Simulation summary

| formula | system | theory | min. optical phonon freq. at Γ (imag. as negative) [cm^-1] |
|---|---|---|---|
| 1T-PtSe2 | strained +1.5% in shear between [1-100] and [0001] | PBE+D3(BJ) | 159.9 |